CdGaSbSe (space group #160), (112̄0) facet, 6.5 Å film
functional: HISS+SOC
ionization energy: 5.65 eV

CdSiPAs (space group #9), (010) facet, 8.1 Å film
functional: HISS
ionization energy: 5.81 eV